Computed values

Task: estimate the r2SCAN+rVV10 result for stannite Ag$_{2}$CdGeSe$_{4}$ (remark: has imaginary modes; may be too low, without LO-TO splitting).
Answer: highest phonon frequency 283 cm-1

Q: What does r2SCAN+rVV10 give for ThTe3 in P21/m?
A: The highest phonon frequency is 202 cm-1, the highest longitudinal phonon frequency at gamma is 190 cm-1, the mean phonon frequency is 97 cm-1, the Debye temperature of the mean phonon frequency is 187 K, the widest phonon gap is 34 cm-1 and the zero point energy is 18.1 meV/atom.

Task: estimate the r²SCAN result for CaRhTeO$_{6}$ in P312, trigonal (remark: may be too low, without LO-TO splitting).
Answer: highest phonon frequency 706 cm-1

Q: What does r²SCAN give for GaAl$_{2}$CrS$_{6}$ in C2/c, monoclinic?
A: The highest phonon frequency is 518 cm-1, the highest longitudinal phonon frequency at gamma is 518 cm-1, the mean phonon frequency is 258 cm-1, the Debye temperature of the mean phonon frequency is 495 K, the widest phonon gap is 20 cm-1 and the zero point energy is 48.0 meV/atom.